DFT results

TaMoRuPt (Pmmm) by r2SCAN → bulk resistivity at room temperature 12 μΩ·cm
Nb4CP2N (P-3m1) by PBEsol → bulk resistivity at room temperature 38 μΩ·cm
LaPdZnGe2 (I-4m2) by r2SCAN → bulk resistivity at room temperature 28 μΩ·cm
TiNiGe (P4/nmm) by r2SCAN (remark: doubtful) → bulk resistivity at room temperature 43 μΩ·cm
ZrTi2Ru (P4/mmm) by r2SCAN → bulk resistivity at room temperature 29 μΩ·cm
Nb4VCN4 (P-6m2) by PBEsol → bulk resistivity at room temperature 22 μΩ·cm
Zr2AlSi2 (Immm) by r2SCAN → bulk resistivity at room temperature 23 μΩ·cm
Lu2SnN (R-3m) by r2SCAN → bulk resistivity at room temperature 22 μΩ·cm
Y2HfP3 (I4/mmm) by PBEsol → bulk resistivity at room temperature 20 μΩ·cm
La4N3 (Pm-3m) by PBEsol → bulk resistivity at room temperature 47 μΩ·cm
TaPt2 (Immm) by PBEsol → bulk resistivity at room temperature 12 μΩ·cm
VTa2B2 (P4/mbm), on the lattice of VMo2B2 by PBEsol → bulk resistivity at room temperature 7 μΩ·cm
VWMoSi6 (Fmm2) by PBEsol → bulk resistivity at room temperature 20 μΩ·cm
TaMoGe2Si2 (Amm2) by PBEsol → bulk resistivity at room temperature 16 μΩ·cm
Nb2Mo3N5 (P-6m2), using the W2Mo3N5 cell parameters by PBEsol → bulk resistivity at room temperature 46 μΩ·cm
SrY3Zn2 (P4/mmm), using the SrCa3Zn2 cell parameters by PBEsol → bulk resistivity at room temperature 127 μΩ·cm
PdNiGeSi (Pmn21) by r2SCAN → bulk resistivity at room temperature 14 μΩ·cm
Ti2MoGeSi5 (C2) by PBEsol → bulk resistivity at room temperature 17 μΩ·cm
Pd5InSe (P4/mmm) by PBEsol → bulk resistivity at room temperature 22 μΩ·cm
Ag2Cu3 (R-3m) by r2SCAN → bulk resistivity at room temperature 4 μΩ·cm
TaV2W2Mo (Amm2) by PBEsol → bulk resistivity at room temperature 9 μΩ·cm
Zr2TaIr (P42/mmc), using the Ti2TaIr cell parameters by PBEsol → bulk resistivity at room temperature 28 μΩ·cm
Ta2HfW3 (Cmmm) by r2SCAN → bulk resistivity at room temperature 16 μΩ·cm
RuAl5 (P-62m) by r2SCAN → bulk resistivity at room temperature 36 μΩ·cm